First-principles data

crystal  symmetry  method  average DOS within approximately ±0.2 eV of the Fermi level [states/eV per atom]
Ti₂CuAl  P4/mmm  PBEsol  0.984